compound & space group & case & functional & remark & result \\
\hline
interstitial O in amorphous In-Ga-Zn oxide (In:Ga:Zn = 4:1:1) & - & mean over sites, Fermi level at the conduction band minimum, against ½O2 & DD-PBE0 & a learned potential made the glass; not checked against measurements, and a related check on crystals missed & energy required to form the defect in charge state 0 0.75 eV; energy required to form the defect in charge state -2 -1.30 eV \\
interstitial C near the interface of SiO2 on the polar faces of 4H-SiC & - & 1.0 Å into the amorphous SiO2 from interface 1, the Si face, (0001), of 4H-SiC against SiO2, bonded to 1 H + 1 O + 1 Si at charge +2, bonded to 1 O + 3 Si at charge -2, Fermi level at the VBM of 4H-SiC, against graphite & HISS & one site in one model; not checked against measurements & formation energy of the -2 charge state 12.16 eV \\
CW$_2$ & P$\bar{3}$1m & neutral V$_\text{W}$ center, chemical-potential range limited by precipitation of the pure elements or by vacancies forming spontaneously, without other compounds as competing phases & PBEsol on r2SCAN geometries & not checked against measurements & E$_f$ (W-rich) 1.87 eV; E$_f$ (C-rich) 1.76 eV \\
BCl2 adsorbed on Rh(111) & - & - & optB88-vdW//rev-vdW-DF2 & the same calculation in rev-vdW-DF2 missed its lab check & formation energy taking HCl(g), BH$_3$(g) and H$_2$(g) as reference states -3.21 eV \\